With DFT (PBE), we obtain for MnNiP (P-62m) a D(E) averaged from about 0.4 eV below to about 0.4 eV above E<sub>F</sub> of 0.648 states/eV per atom, a spin polarisation of the electronic states near the Fermi level of -45.00 % and a largest on-site spin moment of 2.311 μB. With DFT (PBEsol), we obtain for TiPdAlAs (Pmn2<sub>1</sub>) a D(E) averaged from about 0.4 eV below to about 0.4 eV above E<sub>F</sub> of 0.741 states/eV per atom.